Calculated properties

Task: estimate the PBEsol result for MnCu5 [No. 65].
Answer: net magnetization 0.63 Bohr magnetons per atom

Task: estimate the r2SCAN result for HfVO4 [No. 12] ((001)-plane biaxial strain: +1.6%).
Answer: net magnetization 0.17 Bohr magnetons per atom

Task: estimate the MS0 result for MnV2S6 [No. 12] (remark: doubtful).
Answer: net magnetization 0.08 Bohr magnetons per atom

Q: What does r2SCAN give for FeIrPt6 [No. 139]?
A: The net magnetization is 0.62 Bohr magnetons per atom.

Task: estimate the HSE06+D3 result for C12H12Br2Cl2CuN2 [No. 2] ((001)-plane biaxial strain: -1.5%).
Answer: net magnetization 0.03 Bohr magnetons per atom

Task: estimate the HSE06 result for YMnC2 [No. 63] (↑↑↓↓).
Answer: net magnetization 0.00 Bohr magnetons per atom

Q: What does PBEsol give for Mn2Ni2PdCu [No. 123]?
A: The net magnetization is 1.46 Bohr magnetons per atom.

Task: estimate the WC result for NbW2Co4 [No. 107].
Answer: net magnetization 0.70 Bohr magnetons per atom

Q: What does LDA give for CaMnAsH [P4/nmm] (at 10 GPa)?
A: The net magnetization is 0.37 Bohr magnetons per atom.

Q: What does r2SCAN give for Ba3Ni2O6 [I4/mmm] (-2.4% biaxial strain in the (100) plane, other dimensions held)?
A: The net magnetization is 0.18 Bohr magnetons per atom.

Task: estimate the r2SCAN result for Ti4Mn3Ru [No. 47] ((001)-plane biaxial strain: -0.8%) (remark: doubtful).
Answer: net magnetization 0.27 Bohr magnetons per atom

Task: estimate the HISS result for Pd3PtNi6 [Cm] (Cm order with 36% unlike pairs).
Answer: net magnetization 0.76 Bohr magnetons per atom